First-principles data

Crystal & Case & Theory & Remark & Result \\
\hline
an As vacancy near the interface of Al2O3 on As-terminated In0.5Ga0.5As(001) & 3.8 Å into the In0.5Ga0.5As from interface 1, the upper As-terminated (001) face of In0.5Ga0.5As against Al2O3, at a site bonded to 2 Ga + 2 In & HISS & one site in one model; the defect moves or rebonds away from this site; includes a wider rearrangement of the stack; not converged with the cell's size; the same calculation in HSE06 missed its lab check & effective Hubbard correlation energy U of the defect at charge -2 -0.73 eV \\
near-interface V_Ga, fully strained (pseudomorphic) Al₀.₅Ga₀.₅N on GaN(0001) & 6.2 Å into the GaN from interface 1, the Ga face, (0001), of GaN against Al0.5Ga0.5N, at a site bonded to 4 N & HISS & one site in one model; a broken-symmetry spin state; the same calculation in HSE06 missed its lab check & effective Hubbard correlation energy U of the defect at charge 0 0.53 eV \\
O at an interstitial site near the interface between the MoS₂ monolayer and its amorphous HfO₂ overlayer & 0.2 Å into the monolayer MoS2 from interface 2, bonded to 1 Hf + 1 S at charge 0, bonded to 1 H + 2 Hf at charge -2 & TASK & one site in one model; the defect moves or rebonds away from this site; its depth differs with its charge; the same calculation in HSE06 missed its lab check & effective Hubbard correlation energy U of the defect at charge -1 -0.29 eV \\
a C vacancy near the interface of SiO2 on 4H-SiC(1-100) & 1.2 Å into the 4H-SiC from interface 2, at a site bonded to 4 Si & TASK & one site in one model; not converged with the cell's size; the same calculation in HSE06 missed its lab check & effective Hubbard correlation energy U of the defect at charge +1 -0.52 eV \\